Calculated properties

HSE06 hybrid DFT run on Ca6PtO8 (Fm-3m), N substituting for O (6-fold site), 1 in 32 finished: total spin moment m_s of the cell = 1 μ_B, largest single-site spin moment (m_max) = 0.538 μ_B
r2SCAN meta-GGA run on anti-Ruddlesden–Popper Ca₄Bi₂O, neutral Ca vacancy (VCa) (10-fold site), 35-atom cell (remark: doubtful: the moment doesn't fit the electron count, so bands are partly filled on this k-mesh) finished: total spin moment m_s of the cell = 0.838 μ_B, largest single-site spin moment (m_max) = 0.079 μ_B
DFT (PBEsol) run on LaCoPoO₆ (P312), neutral interstitial La (Laᵢ), 27-atom cell finished: total spin moment m_s of the cell = 1 μ_B, largest single-site spin moment (m_max) = 0.170 μ_B
r2SCAN+rVV10 run on MnPt₈ (I4/mmm), neutral Pt vacancy (VPt) (next to 1 Mn and 11 Pt), 27-atom cell (remark: doubtful) finished: total spin moment m_s of the cell = 14 μ_B
r2SCAN meta-GGA run on Hg₇STe₆ (I4̄m2), neutral Hg vacancy (VHg) (site 1 of 4), 28-atom cell (remark: doubtful: the moment doesn't fit the electron count, so bands are partly filled on this k-mesh) finished: total spin moment m_s of the cell = 0.500 μ_B, largest single-site spin moment (m_max) = 0.069 μ_B
DFT (PBEsol) run on Cd₆Se₅Te (Pmm2), neutral Cd vacancy (VCd) (site 4 of 4), 24-atom cell (remark: doubtful) finished: total spin moment m_s of the cell = 0.257 μ_B, largest single-site spin moment (m_max) = 0.039 μ_B
TASK run on KGeH₃ (Pm), Sb-for-Ge substitution (SbGe), 1 in 6 finished: total spin moment m_s of the cell = 1 μ_B, largest single-site spin moment (m_max) = 0.154 μ_B
r2SCAN meta-GGA run on LaCrF₆ (Fm3̄m), neutral Cr-on-La antisite defect (CrLa), 32-atom cell finished: total spin moment m_s of the cell = 15 μ_B, largest single-site spin moment (m_max) = 2.690 μ_B
r2SCAN meta-GGA run on ScInO₃ (R3), neutral In vacancy (VIn) (site 2 of 2), 40-atom cell finished: total spin moment m_s of the cell = 3 μ_B, largest single-site spin moment (m_max) = 0.753 μ_B
PBEsol+SOC run on CsGaBr₄ (Pnma), neutral Ga vacancy (VGa), 24-atom cell finished: total spin moment m_s of the cell = 0.998 μ_B, largest single-site spin moment (m_max) = 0.345 μ_B, max. abs. orbital moment on a single atom = 0.003 μ_B
DFT-LDA run on Mg₂GeO₄ (Imma), Bi-for-Ge substitution (BiGe), 12.5% Bi finished: total spin moment m_s of the cell = 0.926 μ_B, largest single-site spin moment (m_max) = 0.218 μ_B
r2SCAN meta-GGA run on monoclinic WO₃ (P2₁/c), In-for-W substitution (InW) (site 2 of 2), 1 in 8 (remark: doubtful) finished: total spin moment m_s of the cell = 0.072 μ_B, largest single-site spin moment (m_max) = 0.016 μ_B